{"formula": "4H-SiC (P63mc) with As on 0.781% of the Si sites (3.8×10²⁰ cm⁻³)", "case": "periodic array of neutral dopants, site beside 4 C (quasi-cubic), at the undoped r2SCAN lattice, site symmetry 3m, no spin-orbit coupling", "xc": "TASK on r2SCAN geometries", "remark": "the same calculation in HSE06 missed its lab check; another form is close in energy, and other methods may prefer it", "optical effective mass for the same electron doping modeled by a rigid Fermi-level shift in the undoped host [m_0]": 0.391, "unscreened plasmon energy of the undoped host at matched electron density in the rigid-band approximation (RBA) [eV]": 1.15}
{"formula": "rutile SnO2", "sg": "P42/mnm", "case": "Ga on Sn's site, charge -1, no free-carrier scattering, 1e20 defects/cm³, averaged over directions", "xc": "r2SCAN + T-matrix and Boltzmann transport", "remark": "this method missed its lab check on dopants that give free carriers; the defect's scattering is probably a little low", "lattice contribution to the thermal conductivity at 200 K [W m⁻¹ K⁻¹]": 69.9, "lattice contribution to the thermal conductivity at 400 K [W m⁻¹ K⁻¹]": 31.1, "lattice contribution to the thermal conductivity at 600 K [W m⁻¹ K⁻¹]": 19.9}
{"formula": "gaseous Mo(NtBu)Br", "case": "name: bromo(tert-butylimido)molybdenum", "xc": "ωB97M-V//ωB97X-D3(BJ)", "molybdenum 5s content of the orbital containing the added electron in the relaxed negative ion [%]": 58, "molybdenum 4d content of the orbital containing the added electron in the relaxed negative ion [%]": 37, "rms radius of the anion orbital holding the extra electron after geometry relaxation [Å]": 2.1}
{"formula": "protonolysis reaction WF6(g) + H2O2(g) → W(OOH)F5(g) + HF(g)", "xc": "ωB97X-D3(BJ)", "S(TS) − S(separated reactants) at 298 K and 1 bar on the singlet spin surface [J/(mol K)]": -156.0, "vibrational zero-point component of Δ‡H on the singlet PES referenced to the separated reactants [kJ/mol]": 1.2}
{"formula": "CH2NCH2 on δ-Ni2Si(100), Ni-terminated, in the b < a < c axis setting", "xc": "optB88-vdW//rev-vdW-DF2", "remark": "the same calculation in rev-vdW-DF2 missed its lab check", "formation energy w.r.t. CH4(g) + NH3(g) + H2(g) [eV]": 2.19}
{"formula": "MgAl2O4 spinel", "sg": "Fd-3m", "case": "C on Mg's site", "xc": "r2SCAN with HSE06 band edges", "remark": "a further charge may be stable", "highest stable charge state [e]": 2, "minimum stable charge state [e]": -2}
{"formula": "tetragonal (P42/nmc) Hf0.5Zr0.5O2 with Ga on 6.25% of the cation sites and compensating vacancies on 1.56% of the O sites", "case": "clamped to the polar phase's (001) plane at -1% biaxial strain, in its own lowest orientation, one quasi-random Hf15Zr15Ga2O63 cell", "xc": "DFT-LDA", "remark": "the same calculation in r2SCAN+rVV10 missed its lab check; linear only in small fields", "mean static dielectric constant at fixed strain": 38.1, "out-of-plane static permittivity at fixed strain, fourfold axis in plane": 48.7, "lowest principal clamped static permittivity ε^S": 19.5, "second-largest principal static permittivity at constant strain": 46.0, "largest principal static dielectric constant at fixed strain": 48.8}
{"formula": "gaseous BiF2", "case": "name: bismuth difluoride", "xc": "PBE0-D3(BJ)//ωB97X-D3(BJ)", "remark": "not checked against measurements; a ground state's spin is unsure", "EA_ad [eV]": 1.78, "vertical detachment energy (VDE) of the anion [eV]": 2.87}
{"formula": "Zr(NEtMe)4 adsorbed on α-cristobalite SiO2(101) with 4.9 Si-CH3 per nm²", "case": "coverage 0.61 per nm², intact", "xc": "r2SCAN+rVV10", "remark": "not checked against measurements", "E_ad (negative values indicate attraction to the surface) [eV]": -0.64}
{"formula": "Ba5Al5Pb", "sg": "P-6m2", "case": "r2SCAN structure", "xc": "r2SCAN meta-GGA", "ballistic-limit conductance per cross-sectional area, current crossing the (0001) plane [×10¹⁵ S/m²]": 0.126, "ballistic-limit conductance per cross-sectional area, current crossing the (10-10) plane [×10¹⁵ S/m²]": 0.153, "ballistic-limit conductance per cross-sectional area, current crossing the (11-20) plane [×10¹⁵ S/m²]": 0.161, "ballistic-limit conductance per cross-sectional area, current crossing the (10-11) plane [×10¹⁵ S/m²]": 0.163}
{"formula": "polar orthorhombic ZrO2 (space group 29) with cation-site Sr at 3.12% and compensating O vacancies on 1.56% of the O sublattice", "case": "(001) film at -1% biaxial strain, one quasi-random Zr31SrO63 cell", "xc": "r2SCAN+rVV10", "mean Born dynamical charge of Sr [e]": 2.66, "mean Born dynamical charge of Zr [e]": 5.35, "mean Born dynamical charge of O [e]": -2.67}
{"formula": "In-Ga-Zn oxide (amorphous, 4:2:3 metal atomic ratio)", "case": "O atom (bonded to 4 In; 2.56 Å from the defect) at interstitial H (charge -1; as a hydroxyl; nearest metals Zn at 2.5 Å, In at 2.7 Å, In at 2.7 Å, In at 2.9 Å and Ga at 3.1 Å)", "xc": "HSE06 on r2SCAN geometries", "remark": "such values missed their lab check; a learned potential made the glass; it may ionize in a larger cell; metals trap two of the electrons, and in HSE06 such forms are almost never as stable as charge +1", "C_Q(¹⁷O) [MHz]": -2.24}
{"formula": "InAl7N8", "sg": "Cm", "case": "Ti on In's site, an ordered alloy, with the pure elements as reservoirs", "xc": "rev-vdW-DF2 with HSE06 band edges", "remark": "not checked against measurements", "defect formation energy with E_F halfway between the VBM and CBM [eV]": -3.80, "defect charge state q (E_F at midgap) [e]": 1}
{"formula": "cell of 16 MgO formula units in the NaCl structure with 4 Be substituting for Mg", "case": "one quasi-random cell, (001) film at 0% biaxial strain, space group P1", "xc": "HSE06 on r2SCAN+rVV10 geometries", "remark": "not checked against measurements", "calculated band-gap energy [eV]": 6.5}
{"formula": "reaction NbO2(OH)(g) + e⁻ → NbO2⁺(g) + OH(g) + 2e⁻", "xc": "ωB97M-V//ωB97X-D3(BJ)", "remark": "not checked against measurements", "thermodynamic threshold energy at 0 K [eV]": 12.76}
{"formula": "elementary step Si3H8(ads) + Cl(ads) → SiH3SiH2SiH2(ads) + HCl(ads) on tetragonal MoSi2(112) with Si termination", "xc": "harmonic transition-state theory on optB88-vdW//rev-vdW-DF2", "remark": "the same calculation in rev-vdW-DF2 missed its lab check on barriers", "log10 of the forward rate coefficient in s⁻¹ per surface site at 200 °C, for unit coverages of the reactants": -2.9, "log10 of the forward rate coefficient in s⁻¹ per surface site at 300 °C, for unit coverages of the reactants": -0.3, "log10 of the forward rate coefficient in s⁻¹ per surface site at 400 °C, for unit coverages of the reactants": 1.6, "base-10 logarithm of the per-site reverse rate constant in s⁻¹ at 300 °C and unit coverages": 5.0}
{"formula": "bare Rh(111)", "case": "surface Rh atom (bonded to 9 Rh, and to F of the adsorbate; level with the adsorbate-free surface's top heavy atom; one of 8 alike) beside reacted NF3 (split into N (on Rh) and 3 × F (on Rh)), coverage 1.01 per nm²", "xc": "r2SCAN on r2SCAN+rVV10 geometries", "remark": "other products may be lower", "ground-state Bader charge of Rh [e]": 0.14, "Bader charge of Rh with the core hole (hole charge included) [e]": 0.01, "CLS_max − CLS_min for Rh 3d5/2 over like atoms (initial state) [eV]": 0.17}
{"formula": "o-ZrO2 (Pca2₁, polar)", "case": "(011) film at +1% biaxial strain, single domain, axis 1 the long one and 3 along the polarization as counted from fluorite", "xc": "r2SCAN+rVV10", "remark": "not checked against measurements", "elastic constant C44 [GPa]": 87, "elastic constant C55 [GPa]": 82, "elastic constant C66 [GPa]": 120}
{"formula": "single Pt atom adsorbed on clean orthorhombic NiSi(010) (Pnma axes, b shortest)", "xc": "transition-state theory on r2SCAN+rVV10", "remark": "this method missed its lab check on barriers; probably depends on the cell's size; the thin slab distorts; the surface is metastable, as it has a lower form", "per-path rate constant for hopping in the lowest-barrier direction at 25 °C [s⁻¹]": 0.17, "per-path rate constant for hopping in the lowest-barrier direction at 100 °C [s⁻¹]": 78, "per-path rate constant for hopping in the lowest-barrier direction at 250 °C [s⁻¹]": 85000, "per-path rate constant for hopping in the lowest-barrier direction at 400 °C [s⁻¹]": 4.1e+06}
{"formula": "IrSi", "sg": "Pnma, no. 62", "case": "freestanding 0.55 nm thick membrane with (100) surface orientation, made, 6 atomic layers, both faces Si-terminated and cut 1.00 Å above the next Ir layer, 300 K, current along [010]", "xc": "PBEsol + non-self-consistent spin-orbit coupling on rescaled r2SCAN geometries", "remark": "not checked against measurements", "ballistic conductance per unit width for a Fermi level shift of -0.2 eV [G₀/nm]": 5.21, "ballistic conductance per unit width for a Fermi level shift of -0.1 eV [G₀/nm]": 4.41, "ballistic conductance per unit width for a Fermi level shift of +0.1 eV [G₀/nm]": 2.80, "ballistic conductance per unit width for a Fermi level shift of +0.2 eV [G₀/nm]": 3.05}
{"formula": "Al2O3 (amorphous, 7.2 surface OH per nm²)", "case": "Br atom (bonded to Ti; one of 2 alike) of intact adsorbed TiBr4, coverage 0.90 per nm²", "xc": "PBEsol ΔSCF on r2SCAN+rVV10 geometries", "remark": "not checked against measurements; one small patch, and a learned potential made the glass; the surface is metastable, as it has a lower form; partly dissociated, with a bond stretched by over 18%; a bond of the surface opens", "Br 3d5/2 binding energy shift relative to Br bonded to Ti in gas-phase TiBr4 [eV]": -2.89}
{"formula": "I adatom on Si-terminated tetragonal WSi2(112)", "xc": "optB88-vdW//rev-vdW-DF2", "remark": "the same calculation in rev-vdW-DF2 missed its lab check", "adsorption energy, with more negative values meaning stronger binding [eV]": -2.76, "E_f (vs. HI(g), H2(g)) [eV]": -1.68}
{"formula": "AlH(CH3)I adsorbed on Al-terminated Al3Ta(110)", "xc": "r2SCAN+rVV10//rev-vdW-DF2", "remark": "the same calculation in rev-vdW-DF2 missed its lab check on binding energies", "Gibbs free energy change on adsorption (harmonic) at 200 °C and 10 Pa [eV]": -0.94, "Gibbs free energy change on adsorption (harmonic) at 300 °C and 10 Pa [eV]": -0.66, "Gibbs free energy change on adsorption (harmonic) at 400 °C and 10 Pa [eV]": -0.39}
{"formula": "Si–N bond-breaking reaction between H3PO4 and Si(NH2)2(OH)-NHSiH3 (silicon nitride in the cluster approximation) under aqueous conditions", "case": "3 further explicit waters, etchant at 1 mol/L, associative path", "xc": "B3LYP-D4/C-PCM", "remark": "this method missed its lab check; probably overstates the barrier, as another protonated group would leave first; ωB97M-V's Si-N barriers are far below those from measured etch rates", "Gibbs energy change at 25 °C on going from the structure at the foot of the ωB97M-V barrier to the one at its top [kJ/mol]": 52.1}
{"formula": "gaseous TeH(SiH3)", "case": "name: hydrido(silyl)tellurium", "xc": "ωB97M-V without VV10//ωB97X-D3(BJ)", "remark": "not checked against measurements", "mean static electronic polarisability [Å³]": 10.7}
{"formula": "the gas-phase reaction OsCp2 + H2O → OsCp(OH) + CpH", "xc": "transition-state theory on CCSD(T)//PBE0-D3(BJ)", "remark": "not checked against measurements; the saddle lies below the separated products; the barrier from the reactants' complex may be much higher", "base-10 logarithm of the per-molecule reaction rate in s⁻¹ at 200 °C and p(co-reactant) = 100 Pa": -21.5, "base-10 logarithm of the per-molecule reaction rate in s⁻¹ at 300 °C and p(co-reactant) = 100 Pa": -17.1, "base-10 logarithm of the per-molecule reaction rate in s⁻¹ at 400 °C and p(co-reactant) = 100 Pa": -14.0}
{"formula": "regular near-interface Si-Si bond in a nitrided-SiO2/Si(001) stack", "case": "1.2 Å into the Si from interface 1, total charge 0, reaction: Si-Si + H2 → Si-H + H-Si", "xc": "HISS", "remark": "one path at one site in one model; not checked against measurements", "energy of the initial state with respect to the neutral site plus free H2 [eV]": 0.08, "ΔE_TS vs. neutral site + H2(g) [eV]": 2.46, "formation energy of the final state from the neutral site and gas-phase H2 [eV]": 0.98}
{"formula": "gas-phase ligand exchange between TiBr4 and Al(CH3)2Cl to form TiBr3Cl and Al(CH3)2Br", "xc": "collision-limit rate theory on ωB97M-V//ωB97X-D3(BJ)", "remark": "not checked against measurements; no saddle was found, and the real rate may be far lower", "upper limit to log10 of the reaction efficiency k/k_coll at 100 °C (high-pressure limit)": -0.1, "upper limit to log10 of the reaction efficiency k/k_coll at 200 °C (high-pressure limit)": -0.1, "upper limit to log10 of the reaction efficiency k/k_coll at 300 °C (high-pressure limit)": -0.1, "upper limit to log10 of the reaction efficiency k/k_coll at 400 °C (high-pressure limit)": -0.1}
{"formula": "gas-phase dissociative ionization e⁻ + Se(SiMe3)F → Se(SiMe3) + F⁺ + 2 e⁻", "xc": "ωB97M-V//ωB97X-D3(BJ)", "remark": "not checked against measurements", "thermodynamic threshold energy at 0 K [eV]": 20.75}
{"formula": "Mo(110) with half a monolayer of O adsorbed at three-fold hollows in a (2×1) pattern", "case": "C atom (in C2F3O2; bonded to 3 F and C) of reacted CF3COOH (split into C2F3O2 (on Mo) and H (on Mo)), coverage 0.89 per nm²", "xc": "r2SCAN ΔSCF on r2SCAN+rVV10 geometries", "remark": "its lab check passed, but had no case like this; other products may be lower", "C 1s binding energy (referenced to the Fermi level, calibrated to one measured line) [eV]": 291.97}
{"formula": "Ge(100)-p(2×2) (clean, buckled dimers)", "case": "surface Ge atom (bonded to 3 Ge, and to N of the adsorbate; 0.7 Å below the adsorbate-free surface's top heavy atom) beside intact adsorbed aniline, coverage 0.78 per nm²", "xc": "PBEsol ΔSCF on r2SCAN+rVV10 geometries", "remark": "a 3p hole stands in for the 3d one", "E_B(Ge 3d5/2) (adsorbate-free surface E_vac = 0, calibrated to one experimental line) [eV]": 34.18, "ΔBE(Ge 3d5/2) vs. the substrate peak [eV]": 0.36}
{"formula": "bare TiN(100)", "case": "surface Ti atom (bonded to 5 N, and to Cl of the adsorbate; 0.1 Å below the adsorbate-free surface's top heavy atom; one of 3 alike) beside reacted SiHCl3 (split into Cl2HSi (on Ti) and Cl (on Ti)), coverage 0.86 per nm²", "xc": "RPBE ΔSCF on r2SCAN+rVV10 geometries", "remark": "its lab check passed, but had no case like this; other products may be lower", "ΔBE(Ti 2p3/2) vs. the substrate peak [eV]": 0.20}